Computed values

Q: What does r²SCAN give for a Si vacancy with added H near the interface of amorphous SiO2 on amorphous InGaZnO4 (1.8 Å into the amorphous SiO2 from interface 1) (remark: one site in one model; one charge is only metastable; the passivant doesn't stay bonded at the defect; includes a wider rearrangement of the stack; its depth differs with its charge; a broken-symmetry spin state; the same calculation in HSE06 missed its lab check)?
A: The E_t − E_v (+3/+2), a-InGaZnO4 is -0.42 eV.

Task: estimate the HISS result for V_O–Se complex near the a-Al2O3/a-InGaZnO4 interface (0.2 Å from interface 1 on the amorphous InGaZnO4 side) (remark: one site in one model; a metastable level in HSE06; the glass itself may hold the carrier; the passivant doesn't stay bonded at the defect; includes a wider rearrangement of the stack; an unsure charge correction; its depth differs with its charge; the same calculation in HSE06 missed its lab check).
Answer: E_t − E_v (+4/+3), a-InGaZnO4 2.74 eV and E_t − E_v (+3/+2), a-InGaZnO4 2.84 eV